At the DFT-r2SCAN level, a Si dangling bond (three O back bonds) near the SiO2/Si(001) interface (model 2) (distance from interface 1 into the amorphous SiO2: 2.6 Å) (remark: one site in one model; one charge is only metastable; the same calculation in HSE06 missed its lab check) shows an Et − Ev (0/-1), Si of 1.25 eV.